Simulation summary

Crystal; Space group; Case; Method; Remark; Result
unsaturated bond on a Ga atom bonded to three N atoms, close to the interface of SiO2 on GaN(1-100); -; 0.7 Å into the GaN from interface 2, total charge +1, reaction: Ga-H + H on an anion → bare Ga + H2; r2SCAN; "one path at one site in one model; not checked against measurements"; "energy of the transition state relative to the neutral dangling bond alone, H2 in the gas and a hole at the valence edge of GaN -1.93 eV; energy of the final state relative to the neutral dangling bond alone, H2 in the gas and a hole at the valence edge of GaN -2.22 eV"
O-doped layered hexagonal Al0.75Sc0.25N, held flat, with O on 6.25% of anion sites and 2.08% of cation sites vacant for compensation; -; film constrained in plane to the (0001) net of the wurtzite phase, equibiaxial strain -3%, alloy modeled by one Al35Sc12N45O3 SQS; HSE06 on r2SCAN+rVV10 geometries; not checked against measurements; "highest filled level relative to the wurtzite film's (aligned at the anions) 1.05 eV; lowest empty level relative to the wurtzite film's (aligned at the anions) -0.33 eV"
(0001) surface of β-Si3N4 covered with NH2 (6.0 nm⁻²) and NH (6.0 nm⁻²); -; "reaction N-H* + N-Zr(NMe2)3* → (N)2Zr(NMe2)2* + HNMe2 (later ligand exchange; following N-H* + Zr(NMe2)4 → N-Zr(NMe2)3* + HNMe2; the grafted Zr is bonded to one NH and one NH2 of the surface), 1.50 nm² supercell"; r2SCAN+rVV10; may be largely strain; "highest occupied level of the slab (after the step, with any gaseous product gone, relative to vacuum) -4.49 eV; lowest unoccupied level of the slab (after the step, with any gaseous product gone, relative to vacuum) -1.05 eV; change in the cell's outward dipole (after the step, with any gaseous product gone, from the surface before the step) 0.00 e Å"
non-crystalline In-Ga oxide of metal composition In:Ga = 1:5; -; "Ga atom (bonded to 4 O; 3.37 Å from the defect) at an O vacancy holding one H (charge +1; as H on metal; the missing O was bonded to 3 Ga; nearest metals Ga at 1.7 Å, Ga at 2.1 Å, Ga at 2.2 Å, Ga at 3.4 Å and Ga at 3.6 Å)"; HSE06 on r2SCAN geometries; "such values missed their lab check; a learned potential made the glass; the structure isn't a minimum in HSE06"; quadrupole coupling C_Q of ⁷¹Ga -16.8 MHz
amorphous In-Ga-Zn-O (In:Ga:Zn = 2:1:1); -; "O atom (bonded to 1 In, 1 Ga and 1 Zn; 3.01 Å from the defect) at an O vacancy with one H 3.1 Å away (charge -1; as H on metal; the missing O was bonded to 1 Ga and 2 Zn; the metals nearest to the vacant site are Zn at 1.6 Å, Ga at 1.6 Å, Zn at 2.2 Å, Zn at 2.6 Å and In at 3.3 Å)"; LAK on r2SCAN geometries; "such values missed their lab check; a learned potential made the glass; the structure isn't a minimum in HSE06; it may ionize in a larger cell; metals trap two of the electrons, and in HSE06 such forms are almost never as stable as charge +1"; quadrupole coupling C_Q of ¹⁷O 3.78 MHz
α-quartz SiO2; P3221; Mg on Si's site next to interstitial Na, charge 0, spin 1/2, about C1 symmetry, nucleus: O with 2 Si at 1.62 Å, 2.6 Å from the atom with the most spin; r2SCAN on HSE06 geometries; in a test radical the isotropic part was over 25% off the all-electron value; "isotropic ¹⁷O hyperfine coupling a -11.2 MHz; axial ¹⁷O hyperfine coupling b (A∥ = a + 2b) -7.56 MHz"
rhodium aluminide (RhAl); Pm-3m, cubic; sodium diffusion via vacancies, at an Al lattice site with a paired Al vacancy, rich limits bounded by the pure elements or by spontaneously forming vacancies, no competing compounds included; PBEsol on r2SCAN geometries; "the same calculation in r2SCAN missed its lab check; an upper bound; diffusion in real samples may be far faster"; "activation energy of diffusion with equilibrium vacancies (Rh-rich) 2.32 eV; activation energy of diffusion with equilibrium vacancies (Al-rich) 4.25 eV"
Si(100)-(2×1):H with one H bonded to each Si of every dimer; -; "band of the antisymmetric C-H stretch of CH2 bonded to C and Si (mixed with the antisymmetric C-H stretch of CH2 bonded to two C; one mode per cell) at the reacting site after the step Si-H* + Si(nPr)(OMe)3 → Si-Si(nPr)(OMe)2* + MeOH, cell area 1.2 nm²"; PBEsol; "not checked against measurements; the product may have lower forms"; infrared intensity (per cell, field normal to the surface) 2.9 km/mol
HZO (HfZrO4); Pc, monoclinic; oxygen monovacancy next to a hydrogen interstitial, O site, 2 Hf + 1 Zr neighbours at a mean 2.11 Å, net moment 0 μB at charge +3 and 1 μB at charge +2; HISS; "one charge is never the lowest (negative U); the pair isn't bound at some charges; the host also self-traps holes; such values missed their lab check"; "vertical emission energy if radiative (hole capture at charge +2) 3.06 eV; vertical photoionization energy (hole release from charge +3) 5.63 eV"
wurtzite ZnO(10-10) fluorinated to 11.9 F/nm²; -; "Cl atom (in Cl3Zr; bonded to Zr, and to Zn of the surface) of reacted ZrCl4 (split into Cl3F2Zr (with F2 from the slab, on O and Zn) and Cl (on Zn)), surface concentration Γ = 0.75 nm⁻²"; HSE06 ΔSCF on r2SCAN+rVV10 geometries; "not checked against measurements; the surface is metastable, as it has a lower form; other products may be lower"; core-level Cl 2p3/2 binding-energy shift (relative to Cl bonded to Zr in gaseous ZrCl4) 0.11 eV
aqueous cleavage of the Si-Ge bond of SiH-Ge at a corner of a ten-atom cage cut from silicon and capped with H, as on a (111) face, with Si elsewhere (a cluster model of SiGe) by F⁻; -; microsolvated by 3 extra waters, 1 mol/L etchant, associative route; ωB97M-V/C-PCM//B3LYP-D4; "this method missed its lab check; the change with temperature is unreliable; ωB97M-V's barriers for Ge and SiGe are far above those from measured etch rates"; log10 of the Eyring rate per bond in s⁻¹ (80 °C, 1 mol/L of etchant) -1.6
diamond (carbon); -; substitutional aluminum next to a native carbon interstitial, minimum-energy configuration at every charge state; HSE06; the spin is unsure; "transition level above the valence band top at a hydrostatic volume change of -1.5% (-1/-2) 3.981 eV; transition level above the valence band top at a hydrostatic volume change of +1.5% (-1/-2) 3.975 eV; transition level above the valence band top at -2% biaxial strain in the (001) plane in the most favourable orientation (-1/-2) 3.717 eV; transition level above the valence band top at +2% biaxial strain in the (001) plane in the most favourable orientation (-1/-2) 3.694 eV; transition level above the valence band top at -1% strain under uniaxial stress along [110] in the most favourable orientation (-1/-2) 3.868 eV; transition level above the valence band top at +1% strain under uniaxial stress along [110] in the most favourable orientation (-1/-2) 3.893 eV"
OCHCC(O)O* → CC(O)O* + HCO* on Ir(100); -; -; harmonic transition-state theory on r2SCAN+rVV10//rev-vdW-DF2; the same calculation in rev-vdW-DF2 missed its lab check on barriers; "log10 of the forward rate constant in s⁻¹ (200 °C) 0.5; log10 of the forward rate constant in s⁻¹ (300 °C) 2.8; log10 of the forward rate constant in s⁻¹ (400 °C) 4.3; log10 of the backward rate constant in s⁻¹ (300 °C, per site at unit coverages) 3.9"
conversion of HF and Si(SiH3)3(NHSiH3) to SiF(SiH3)3 and SiH3(NH2) in an aqueous medium; -; 1 M undissociated species in pure water, implicit solvent only; DLPNO-CCSD(T)/CBS//B3LYP-D4 plus ωB97M-V/SMD solvation; "checked against only a few measurements; the continuum hydrates HF too weakly"; Gibbs energy of reaction at 25 °C -54.3 kJ/mol
AlCl3 adsorbed on Al-terminated γ-TiAl(110) precovered with 4.4 N(CH3)2 per nm²; -; surface cell area 1.37 nm²; rev-vdW-DF2; "this method missed its lab check on clean surfaces; the surface itself rearranges; the layer rearranges into a higher form than its reference, and a lower one may exist"; adsorption energy (negative if bound) -0.96 eV
transition state of the gas-phase reaction MoH2Cp2 + Si(OH)(CH3)(OSiH3)2 → MoH(OSi(CH3)(OSiH3)2)Cp2 + H2; -; "singlet path; second reactant: a molecular model of a silanol beside a methyl; surface modeled: a low-k organosilicate"; ωB97X-D3(BJ); -; "Mo-H distance (breaking bond) 2.33 Å; Mo-H Mayer bond order (breaking bond) 0.24; H-O distance (breaking bond) 1.73 Å; H-O Mayer bond order (breaking bond) 0.03; Mo-O distance (forming bond) 2.73 Å; Mo-O Mayer bond order (forming bond) 0.17"
a-HfSiO4; -; reaction Si-O + NH3 → Si-NH2 + H-O of one molecule with one Si-O bond, in the product structure for one 1.6 Å bond of the attacked SiO4 unit, selected for low transition-state energy, the leaving O bridging 2 Si at an angle of 130°; r2SCAN+rVV10; "a learned potential made the glass; the attacked bond doesn't fully break"; "distance from the attacked Si to the leaving O 1.86 Å; distance from the attacked Si to the molecule's N 1.71 Å; distance from the molecule's N to the transferred H 2.77 Å; distance from the leaving O to the transferred H 1.00 Å"
reaction Al(CH3CH(CH2)CH3)3* → Al(CH3CH(CH2)CH3)2* + CH3CH(CH2)CH3* on Al-terminated θ-CuAl2(001) precovered with 5.5 I per nm²; -; surface cell area 1.83 nm²; harmonic transition-state theory on RPBE//rev-vdW-DF2; "it may split as it lands; the surface itself rearranges; the layer rearranges into a higher form than its reference, and a lower one may exist; the search may have missed a lower arrangement of the layer; only an estimate, as no saddle converged; may be too fast, as any rise to the separated fragments isn't counted; the reactant is unbound in this method, so this means little"; "log10 of the forward rate constant in s⁻¹ (200 °C) -4.4; log10 of the forward rate constant in s⁻¹ (300 °C) -1.7; log10 of the forward rate constant in s⁻¹ (400 °C) 0.2"
an N vacancy with added 2 H near the interface of pseudomorphic Al0.25Ga0.75N on GaN(0001); -; 1.0 Å into the Al0.25Ga0.75N from interface 1, the Ga face, (0001), of GaN against Al0.25Ga0.75N; HISS; "one site in one model; not checked against measurements"; "binding energy (positive if bound) relative to 2 free H atoms (Fermi level at mid-gap of GaN) 4.31 eV; binding energy (positive if bound) relative to 2 free H atoms (Fermi level at the CBM of GaN) 3.97 eV"
a-As2Se3; -; reaction As-Se + HCl → As-Cl + H-Se of one molecule with one As-Se bond, transition state for attack on a representative 2.42 Å As–Se bond, attacked As coordinated by 3 Se, leaving Se by 2 As at 100° to that bond; r2SCAN+rVV10; "a learned potential made the glass; a higher saddle may lie on the way"; "Bader charge of the attacked As 0.68 e; Bader charge of the leaving Se -0.05 e; Bader charge of the molecule's Cl -0.57 e; Bader charge of the transferred H 0.01 e"
SiH2I2 on Co/Si-terminated CoSi(100) with 8.5 preadsorbed Cl atoms/nm²; -; surface cell area 1.17 nm²; optB88-vdW//rev-vdW-DF2; a rough estimate, and no saddle; energy to press the molecule through the layer, relative to the gas 1.03 eV
cubic boron arsenide; F-43m, cubic; arsenic-on-boron antisite next to a hydrogen interstitial, charge -1, C3v symmetry, atom: the defect's H, with 1 As as neighbours; r2SCAN; -; "single-atom (Einstein) wavenumber (stiffest axis, with all other atoms held) 1848 cm-1; single-atom (Einstein) wavenumber (middle axis, with all other atoms held) 974 cm-1; single-atom (Einstein) wavenumber (softest axis, with all other atoms held) 974 cm-1"
single Cl-for-O substitution in an amorphous oxide with cation composition In:Ga:Zn = 2:1:2; -; at the oxygen site bound to zinc at 2.03 and 2.08 Å and to indium at 2.11 and 2.25 Å prior to defect formation; HSE06; "a learned potential made the glass; not checked against measurements; one site in one model; a lower form exists; includes a lasting rearrangement of the glass"; Fermi level, counted upwards from the conduction band minimum, at which the ion takes two electrons and parts into a neutral O vacancy and a distant ion (charge +1) 0.73 eV
an As vacancy with added H near the interface of Al2O3 on In-terminated InAs(001); -; 2.0 Å into the InAs from interface 1, the upper cation-terminated (001) face of InAs against Al2O3; HSE06; "one site in one model; includes a wider rearrangement of the stack; the defect moves or rebonds away from this site; its depth differs with its charge; not checked against measurements"; passivation reaction energy (negative if exothermic) exchanging atoms with H2 molecules (Fermi level at mid-gap of InAs) 0.72 eV
initially bare NiSi(010), in the setting Pnma, whose b is the shortest axis, after adsorbing 7.1 O per nm²; -; 1.13 nm² cell; r2SCAN+rVV10; "a rebuilt layer, which a real surface needn't reach; the starting surface has a lower form"; number of broken back bonds in the cell 33
non-crystalline In-Ga oxide of metal composition In:Ga = 1:2; -; O atom (neighbours In at 2.11 Å (which has 5 O), Ga at 2.14 Å (5 O), In at 2.18 Å (6 O), In at 2.19 Å (5 O)), pristine, quenched model 5, 1 eV broadening, energies calibrated against the measured ZnO peak; r2SCAN with half a core hole; "not checked against measurements; a learned potential made the glass"; "peak cross-section of the O K-edge absorption (1st of 4 peaks) 1.24 Mb; peak cross-section of the O K-edge absorption (2nd of 4 peaks) 0.87 Mb; peak cross-section of the O K-edge absorption (3rd of 4 peaks) 1.14 Mb; peak cross-section of the O K-edge absorption (4th of 4 peaks) 0.42 Mb"
Nb4N3; I4/mmm, tetragonal; manganese impurity atoms dissolved, rich limits from the elemental reference phases or the onset of spontaneous vacancy formation, neglecting secondary compound phases; r2SCAN; this method missed its lab check; "equilibrium activation energy of diffusion by Nb vacancies, from its most stable site (Nb-rich) 5.03 eV; equilibrium activation energy of diffusion by Nb vacancies, from its most stable site (N-rich) 3.40 eV"
Nb_W+O_Se complex, two substituents on neighbouring sites, in isolated free-standing monolayer 2H-WSe2; -; -; HSE06; such sites, shapes and spins missed their lab check; "net spin moment (charge +1) 0.0 μB; distance from the Nb atom to its nearest neighbour, O (charge +1) 2.01 Å; Bader charge of the Nb atom (charge +1) 1.68 e; distance from the O atom to its nearest neighbour, Nb (charge +1) 2.01 Å; Bader charge of the O atom (charge +1) -1.18 e; net spin moment (charge 0) 1 μB"
K atom occupying an Ta site in amorphous Cu50Ta50; -; average over sites; r2SCAN; a learned potential made the glass; "Bader charge of K 0.51 e; Bader volume of K 13.8 Å³; magnetic moment of K 0 μB; distance from K to its nearest atom 2.62 Å"
non-crystalline In-Ga oxide of metal composition In:Ga = 3:1; -; "In atom (bonded to 6 O; 3.98 Å from the defect) at interstitial H (charge -1; as H on metal; nearest metals Ga at 1.6 Å, Ga at 2.9 Å, In at 2.9 Å, In at 3.0 Å and Ga at 3.2 Å)"; r2SCAN; "such values missed their lab check, which had only other elements; a learned potential made the glass; usually not the lowest form at this charge"; "quadrupole coupling C_Q of ¹¹⁵In -175 MHz; field-gradient asymmetry η 0.51"
Ir in place of one Al atom in the top plane of the Al-terminated Al3Ta(110) surface; -; -; RPBE on rescaled rev-vdW-DF2 geometries; the same calculation in rev-vdW-DF2 missed its lab check on pure metals; "substitution energy (Ir taken from solid Ir, Al returned to solid Al) 0.00 eV; segregation energy (from the like site 5.3 Å deep, negative if this site is favored) 0.22 eV"
isolated TiO2(101) slab of 6 cation layers cleaved from bulk anatase (I41/amd); -; 2×1 lateral cell (39 Å²), no adsorbates, 2 substitutional Y at Ti sites and 1 V_O, dopants in the subsurface cation layer; r2SCAN+rVV10; not checked against measurements; "mean effective coordination number of Y 5.55; mean bond length of Y 2.255 Å; mean Bader charge of Y 2.26 e; shortest distance from Y to Y 3.49 Å; shortest distance from Y to O vacancy 0.74 Å; mean change in the bond vectors far from the dopants 0.04 Å"